PBEsol on HSE06 geometries predicts that a N dopant on an O site complexed with a Ca dopant on a Zr site (NO–CaZr) in baddeleyite (ZrO2) (charge +2, spin 1/2, on the O site with 3 Zr at a mean 2.09 Å, about C1 symmetry, nucleus: Zr with 7 O at 2.03 to 2.27 Å and 1 N at 2.58 Å, 2.58 Å from the atom with the most spin) (remark: the isotropic part is numerically unsure by about 3 MHz; the isotropic part lacks core polarization) has an isotropic hyperfine parameter a for zirconium-91 of -15.1 MHz.